DFT results

At the DFT-PBEsol level, diffusion of the F interstitial or interstitialcy along the (11-22) twin boundary in WC-type TaN (remark: not checked against measurements) shows a segregation energy referenced to the identical defect in bulk TaN (negative values favor segregation) of -4.68 eV.